{"formula": "SnPtS4", "sg": "P-3m1", "case": "pressure: 1 GPa", "xc": "rev-vdW-DF2", "volume [Å³/atom]": 20.1}
{"formula": "TlInBi2S4", "sg": "R-3m", "case": "superlattice with a 1 + 1 repeat", "xc": "AM05", "GH [GPa]": 24.45, "VRH Young's modulus [GPa]": 62.34, "single-crystal elastic constant C11 [GPa]": 85.36, "single-crystal elastic constant C12 [GPa]": 25.75, "single-crystal elastic constant C13 [GPa]": 34.49, "single-crystal elastic constant C33 [GPa]": 58.85}
{"formula": "CaCoAuGe2", "sg": "F222", "xc": "r2SCAN", "density of states within about 0.4 eV of the Fermi energy [states/eV per atom]": 0.418, "spin polarization ratio near the Fermi energy [%]": -13.11, "highest spin moment of any atom [μ_B]": 1.660}
{"formula": "Zr2CN4", "sg": "P-3m1", "xc": "BEEF-vdW", "formation energy [eV atom⁻¹]": -1.10}
{"formula": "Ti2CuAl8", "sg": "P4/mmm", "xc": "PBEsol", "formation energy [eV atom⁻¹]": -0.28}
{"formula": "LaTaO4", "sg": "I41/a", "case": "+3.6% biaxial strain in the (001) plane", "xc": "HSE06+BSE", "remark": "doubtful", "exciton binding energy (lowest direct state) [eV]": 0.836, "lowest bright exciton energy [eV]": 5.593, "BSE refractive index at 589 nm": 2.089}
{"formula": "YVOSe2", "sg": "C2/m", "case": "pressure: 10 GPa", "xc": "HSE06", "magnetization M [Bohr magnetons per atom]": 0.40}
{"formula": "K2SrLa3Ca6", "sg": "I4mm", "xc": "optB86b-vdW", "remark": "doubtful: it includes the strain energy of another functional's geometry", "formation energy [eV atom⁻¹]": 0.15}